Simulation summary

Calculations on the band of the rock of CH3 bonded to C (mixed with the C-C stretch of CH3 bonded to C; rock of CH3 bonded to N; the 4th highest in wavenumber of 4 such; 2 modes per cell) at the reacting site after the step Si-H* + Hf(NEtMe)4 → Si-Hf(NEtMe)3* + HNEtMe on Si(100)-(2×1):H with one H bonded to each Si of every dimer (A_cell = 1.2 nm²) with r²SCAN+rVV10 (remark: not checked against measurements; this method's intensities are noisy on Si and Ge, and weak ones by twofold or more; the product may have lower forms) yield an infrared intensity per cell for polarization perpendicular to the surface of 4.6 km/mol.

Calculations on the band of the Si-O stretch of O bonded to Hf and Si (mixed with the Hf-O stretch of O bonded to Hf and Si; motion of the slab's own bonds; one mode per cell) at the reacting site before the step O-Hf(C5H5)(NMe2)2* → O-HfH(C5H5)(NMe2)* + MeN=CH2 (earlier: HfCp(NMe2)3 binds at O-H and loses NMe2 as HNMe2) on α-cristobalite SiO2(101) with 4.9 single silanols per nm² (1.6 nm² cell) with r²SCAN+rVV10 (remark: not checked against measurements) yield an infrared intensity per cell for polarization perpendicular to the surface of 340 km/mol.